First-principles data

Within r²SCAN+rVV10//rev-vdW-DF2, the reaction MoHCp2* → MoH(Cp)* + (Cp)* on Mo(111) (remark: the same calculation in rev-vdW-DF2 missed its lab check; the barrier may be too low, as DFT didn't follow the whole path; the barrier may be far too high, as the path may not begin at the reactant's lowest pose) is found to have a forward barrier E<sub>a</sub>,fwd, referenced to the adsorbed reactant of 0.71 eV.
Within r²SCAN+rVV10//rev-vdW-DF2, the elementary step RuI<sub>3</sub>* + * → RuI<sub>2</sub>* + I* on Ru(0001) (remark: the same calculation in rev-vdW-DF2 missed its lab check) is found to have a forward barrier E<sub>a</sub>,fwd, referenced to the adsorbed reactant of 0.14 eV.
Within rev-vdW-DF2, the reaction cyclo[C(CH2CH3)CH2CH2CHCH]* → EtCpH* + H* on Si-terminated NiSi2(111) (EtCpH: 1-ethylcyclopentadiene) (remark: this method missed its lab check; the barrier may be too low, as DFT didn't follow the whole path) is found to have a forward barrier E<sub>a</sub>,fwd, referenced to the adsorbed reactant of 1.17 eV.
the reaction O3* → O2* + O* on Rh(111) precovered with 6.0 O per nm² (1.01 nm² cell) was studied in rev-vdW-DF2 (remark: this method missed its lab check on clean surfaces' barriers; an adsorbed state may be short-lived; it may split as it lands), where its forward barrier E<sub>a</sub>,fwd, referenced to the adsorbed reactant equals 0.03 eV.
the reaction Al(Me-amd)* → Al* + Me-amd* on Ir(111) (Me-amd: N,N'-dimethylacetamidinate) was studied in optB88-vdW//rev-vdW-DF2 (remark: the same calculation in rev-vdW-DF2 missed its lab check), where its forward barrier E<sub>a</sub>,fwd, referenced to the adsorbed reactant equals 0.85 eV.
Within RPBE//rev-vdW-DF2, the decomposition of adsorbed SiH<sub>3</sub>N(CH<sub>3</sub>)<sub>2</sub> to adsorbed SiH<sub>2</sub>N(CH<sub>3</sub>)<sub>2</sub> and adsorbed H on the silicon-terminated (10-11) face of hexagonal MoSi<sub>2</sub> (remark: the reactant is unbound in this method, so this means little) is found to have a forward barrier E<sub>a</sub>,fwd, referenced to the adsorbed reactant of 0.70 eV.
the reaction SiHBr* → SiH* + Br* on Si-terminated TaSi2(10-12) was studied in r²SCAN+rVV10//rev-vdW-DF2 (remark: the same calculation in rev-vdW-DF2 missed its lab check; the surface itself rearranges), where its forward barrier E<sub>a</sub>,fwd, referenced to the adsorbed reactant equals 0.64 eV.
Ta(CH<sub>3</sub>C(CH<sub>2</sub>)CH<sub>3</sub>)Cl<sub>4</sub>* → TaCl<sub>4</sub>* + CH<sub>3</sub>C(CH<sub>2</sub>)CH<sub>3</sub>* on the Al-terminated Al<sub>3</sub>Ta(110) surface was studied in r²SCAN+rVV10//rev-vdW-DF2 (remark: the same calculation in rev-vdW-DF2 missed its lab check), where its forward barrier E<sub>a</sub>,fwd, referenced to the adsorbed reactant equals 0.24 eV.
Within rev-vdW-DF2, the reaction Ti(N(CH3)2)3(Cp)* → Ti(N(CH3)2)3* + (Cp)* on Al-terminated Al3Ti(110) (remark: this method missed its lab check; the barrier may be too low, as DFT didn't follow the whole path; DFT didn't follow the whole path) is found to have a forward barrier E<sub>a</sub>,fwd, referenced to the adsorbed reactant of 1.14 eV and a TS energy vs. gas-phase reactant of 0.04 eV.
the elementary step CH<sub>4</sub>* → CH<sub>3</sub>* + H* over the silicon-terminated (021) facet of C49-phase TiSi<sub>2</sub> (axis convention a < c < b) was studied in RPBE//rev-vdW-DF2 (remark: the barrier may be too low, as DFT didn't follow the whole path), where its forward barrier E<sub>a</sub>,fwd, referenced to the adsorbed reactant equals 1.76 eV and its TS energy vs. gas-phase reactant equals 1.81 eV.
Within optB88-vdW//rev-vdW-DF2, the reaction Ni(dmap)2* → Ni(CH3N(CH3)CH2C(CH3)O)(dmap)* + H* on Ni-terminated δ-Ni2Si(100) (axes b < a < c) (dmap: 1-dimethylamino-2-propoxide) (remark: the same calculation in rev-vdW-DF2 missed its lab check; the barrier may be too low, as DFT didn't follow the whole path) is found to have a forward barrier E<sub>a</sub>,fwd, referenced to the adsorbed reactant of 1.28 eV and a TS energy vs. gas-phase reactant of -1.53 eV.
Within optB88-vdW//rev-vdW-DF2, the surface reaction CH<sub>3</sub>CNCH<sub>3</sub>* → CH<sub>3</sub>NCCH<sub>2</sub>* + H* on the Si-terminated IrSi(011) surface (axes b < a < c) (remark: the same calculation in rev-vdW-DF2 missed its lab check) is found to have a forward barrier E<sub>a</sub>,fwd, referenced to the adsorbed reactant of 1.28 eV.
the reaction cyclo[CH(Si)CHCHCHCH]* → (Cp)* + Si* on Si-terminated CoSi2(111) was studied in optB88-vdW//rev-vdW-DF2 (remark: the same calculation in rev-vdW-DF2 missed its lab check), where its forward barrier E<sub>a</sub>,fwd, referenced to the adsorbed reactant equals 0.52 eV.
Within optB88-vdW//rev-vdW-DF2, formation of cyclo[C(CH<sub>2</sub>CH<sub>3</sub>)(Si)CHCHCHCH]* and Cl* from cyclo[C(CH<sub>2</sub>CH<sub>3</sub>)(SiCl)CHCHCHCH]* on the NiSi(111) facet with Ni/Si termination (remark: the same calculation in rev-vdW-DF2 missed its lab check; the surface itself rearranges; the barrier may be too low, as DFT didn't follow the whole path) is found to have a forward barrier E<sub>a</sub>,fwd, referenced to the adsorbed reactant of 0.58 eV.
Within RPBE//rev-vdW-DF2, the reaction CH3I* → CH3* + I* on Mo/N-terminated β-Mo2N(001) is found to have a forward barrier E<sub>a</sub>,fwd, referenced to the adsorbed reactant of 0.34 eV and a TS energy vs. gas-phase reactant of -0.03 eV.
Within r²SCAN+rVV10//rev-vdW-DF2, the CH<sub>2</sub>N* → CH<sub>2</sub>* + N* step on the Si-terminated RhSi(011) slab (MnP prototype, axes b < a < c) (remark: the same calculation in rev-vdW-DF2 missed its lab check) is found to have a forward barrier E<sub>a</sub>,fwd, referenced to the adsorbed reactant of 2.04 eV.
Within optB88-vdW//rev-vdW-DF2, the reaction SiICH3* → CH3* + SiI* on Si-terminated TiSi(210) (axes b < c < a) (remark: the same calculation in rev-vdW-DF2 missed its lab check) is found to have a forward barrier E<sub>a</sub>,fwd, referenced to the adsorbed reactant of 1.19 eV.
Within optB88-vdW//rev-vdW-DF2, the reaction cyclo[C(CHCH2)CHCHCHCH]* → cyclo[C(CHCH)CHCHCHCH]* + H* on Al-terminated RuAl(100) (remark: the same calculation in rev-vdW-DF2 missed its lab check) is found to have a forward barrier E<sub>a</sub>,fwd, referenced to the adsorbed reactant of 1.42 eV.
Within r²SCAN+rVV10//rev-vdW-DF2, the elementary step C<sub>2</sub>H<sub>2</sub>* → 2CH* on NiAl(110) (Al/Ni-terminated) (remark: the same calculation in rev-vdW-DF2 missed its lab check) is found to have a forward barrier E<sub>a</sub>,fwd, referenced to the adsorbed reactant of 1.57 eV and a TS energy vs. gas-phase reactant of -0.88 eV.
the elementary step SiCl<sub>2</sub>* + * → SiCl* + Cl* on Ni(111) was studied in rev-vdW-DF2 (remark: this method missed its lab check), where its forward barrier E<sub>a</sub>,fwd, referenced to the adsorbed reactant equals 0.12 eV and its TS energy vs. gas-phase reactant equals -2.73 eV.